Calculated properties

LAK on r²SCAN geometries predicts that a Zn atom (bonded to 4 O; 2.78 Å from the defect) at interstitial H (charge +1; as a hydroxyl; nearest metals In at 2.7 Å, Zn at 2.8 Å, In at 2.8 Å, In at 3.1 Å and In at 3.1 Å) in amorphous InGaZnO4 generated with a cooling rate of 270 K/ps (remark: such values missed their lab check; a learned potential made the glass; includes a lasting rearrangement of the glass) has a quadrupole coupling C_Q of ⁶⁷Zn of 25.3 MHz.